Calculated properties

| formula | case | method | remark | zinc 2p3/2 core-electron binding energy shift (ΔCEBE) from the same level in the substrate [eV] | initial-state contribution to the substrate-referenced zinc 2p3/2 binding-energy shift [eV] | final-state component of the Zn 2p3/2 CLS (referenced to the substrate line) [eV] |
|---|---|---|---|---|---|---|
| clean a-InGaZnO4 slab | surface Zn atom (bonded to 2 O, and to C of the adsorbate; 2.9 Å below the adsorbate-free surface's top heavy atom) beside intact adsorbed hexafluorobutadiene, coverage 0.86 × 10¹⁴ cm⁻² | r²SCAN ΔSCF on r²SCAN+rVV10 geometries | its lab check passed, but had no case like this; one small patch, and a learned potential made the glass; a bond of the surface opens | 0.47 | 0.82 | -0.35 |